DFT results

At the r2SCAN+D3(BJ) level, PtNb2Se6 in C2/m shows a lattice constant a of 12.55 Å, a lattice constant b of 3.384 Å and a lattice constant c of 10.43 Å.
At the PET-MAD-S 1.6 (machine-learned potential) level, AlV₃ in Cmmm shows a volume of 14 Å³/atom.
According to r2SCAN+SOC, the GaCuPt₂ (100) surface in I4/mmm (4.0 Å slab) (remark: doubtful) has a density of states within about 0.2 eV of the Fermi level of 0.468 states/eV per atom.
According to r2SCAN+rVV10, Co on the Rh site in Rh₂IrHf in P4/mmm (on 1 of 16 sublattice sites) has a density of states within about 0.4 eV of the Fermi level of 0.789 states/eV per atom and a spin polarisation near the Fermi level of -1.95 %.
According to MACE-MPA-0 (machine-learned potential), BiGaSn₅In in P4/mmm (remark: doubtful: it relaxed to a cell whose proportions differ from the given one's by over 8%) has a formation energy of 0.0 eV/atom.
At the r2SCAN meta-GGA level, neutral Hg on the Pd site (11-fold site) in HgPd₅As in P4/mmm (cell size N_atoms = 28) shows a density of states within about 0.4 eV of the Fermi level of 0.289 states/eV per atom.
According to DFT (PBEsol), Ga₄Au₂Sc₃ in C2/m has a bulk modulus of 102 GPa.
According to r2SCAN+SOC, neutral Al on the Ca site in Al₆Pt₄Ca in P6̄m2 (cell size N_atoms = 66) has a density of states within about 0.4 eV of the Fermi level of 0.345 states/eV per atom.
According to HISS+SOC, a neutral As monovacancy in Rh₃Ca₂As in R3̄m (cell size N_atoms = 24) has a density of states within about 0.4 eV of the Fermi level of 0.356 states/eV per atom.
At the SOGGA level, Ti4Co4Cu4Ga2AlIn in I-42m shows a volume of 13 Å³/atom.
According to r2SCAN meta-GGA, a neutral S vacancy (site 2 of 4) in W2MoVS8 in Imm2 (24-atom cell) has a density of states within about 0.4 eV of the Fermi level of 0.207 states/eV per atom.
At the optB88-vdW level, neutral Ge on the Sn site (4-fold site) in ordered LaIr₂Sn₁.₅Ge₀.₅ in P4̄m2 (30-atom cell, μ_i = μ_i(pure element)) (remark: doubtful: it includes the strain energy of another functional's geometry) shows a formation energy of -1.1 eV.
According to M08-SO, FeRuSr₂O₆ in C2/m has a calculated widest gap near the Fermi level of 5.023 eV, a calculated gap between filled and empty levels of 5.023 eV and a largest spin moment on one atom of 4.339 μB.
According to DFT (PBEsol), Mn on the Co site (next to 4 Co and 4 Ir) in GaCo₂Ir in F4̄3m (12.5% Mn doping) has a lattice constant a of 5.821 Å, a mean distance from the doped site to its 8 nearest neighbours of 2.537 Å and a change in volume per atom of 0.707 %.
According to DFT (PBEsol), Bi on the W site (site 1 of 4) in W₂Nb₂CN₃ in P3m1 (25% Bi doping) has a density of states within about 0.4 eV of the Fermi level of 0.287 states/eV per atom.
According to DFT-LDA, Mn on the Mg site (site 1 of 3) in AlMg₅Ca₆ in C2/m (on 1 of 10 sublattice sites) has a density of states within about 0.4 eV of the Fermi level of 0.845 states/eV per atom, a spin polarisation near the Fermi level of -11.89 %, a net spin moment of the cell of 4.075 μB and a largest spin moment on one atom of 4.250 μB.